## amorphous 1:3:2 indium-gallium-zinc oxide, O atom (of a hydroxyl; neighbours Zn at 2.08 Å (which has 4 O), Zn at 2.08 Å (4 O), In at 2.17 Å (6 O); H at 0.987 Å; 0.99 Å from the defect) at interstitial H (charge +1; as a hydroxyl; nearest metals Zn at 2.5 Å, Zn at 2.5 Å, In at 2.6 Å, In at 2.7 Å and In at 2.8 Å)
r2SCAN with half a core hole results
remark: such values missed their lab check; a learned potential made the glass
O K-edge absorption onset shift relative to the same atom without the defect: 2.42 eV
change in oxygen K-edge X-ray absorption centroid energy from that of the same atom without the defect: 1.43 eV